When P on C's site next to Sc on Si's site in 4H-SiC (P63mc) (4H polytype, charge +1, Cs but nearly C3v symmetry, atom: the defect's P, with 3 Si and 1 Sc as neighbours) is calculated with RPBE at r²SCAN's lattice, the Einstein wavenumber ν̃_E in the stiffest direction with the remaining atoms held fixed is 446 cm-1.
We ran r²SCAN on the $\mathrm{Ba_{Hf}}$–$\mathrm{N_{O}}$ complex in monoclinic HfO$_2$ (P2$_1$/c) (charge +2, at a 3-fold site of O, C1 symmetry, atom: the defect's N, with 2 O, 2 Hf and 1 Ba as neighbours) and found that its Einstein wavenumber ν̃_E in the stiffest direction with the remaining atoms held fixed is 920 cm-1, its second-highest vibrational wavenumber from the single-atom partial Hessian (all other atoms frozen) is 688 cm-1 and its Einstein wavenumber along the softest principal axis (all other atoms fixed) is 331 cm-1.